Calculated properties

According to scattering in proportion to the density of states in r2SCAN with spin-orbit coupling, Lu1 N4 Nd3 in No. 123 (temperature: 600) has a Seebeck coefficient S at 600 K and zero doping for a scattering rate proportional to the density of states of -119 μV K⁻¹. At the Boltzmann transport with scattering in proportion to the density of states (r2SCAN's bands fitted to HSE06's, with spin-orbit coupling) level, S4 Se2 Ti3 in No. 12 (temperature: 600, bands: hse06) shows a Seebeck coefficient S at 600 K and zero doping for a scattering rate proportional to the density of states of 339 μV K⁻¹.